GaB2N3 [No. 187] by PBEsol+D3 -> density of electronic states g(E) within roughly 0.4 eV on either side of the Fermi level 0.238 states/eV per atom